[r²SCAN] YRh2Sn (I4/mmm): mean Bader charge (Y) = 1.64 e, mean Bader charge (Rh) = -0.94 e, mean Bader charge (Sn) = 0.24 e
[r²SCAN] CsMnH3 (P63/mmc) (remark: With all its spins parallel, the crystal lies 64 meV per spin above this order in r2SCAN, which is far less than in the model. So its spins don't follow the model, and none of these values can be relied on): mean spins with what they induce (Mn) = 4.73 μB
[r²SCAN] K2TeClF5 (P21/c): elastic constant (C11) = 29.1 GPa, elastic constant (C12) = 17.6 GPa, elastic constant (C13) = 8.4 GPa, elastic constant (C22) = 30.8 GPa, elastic constant (C23) = 13.3 GPa, elastic constant (C33) = 37.0 GPa
[r²SCAN] G-phase Nb6Co16Ge7: field gradient Vzz (Nb) = 1.62 ×10²¹ V/m², field gradient's asymmetry (Nb) = 0.00, quadrupole coupling size (Nb) = 12.5 MHz, highest NQR line (Nb) = 2.09 MHz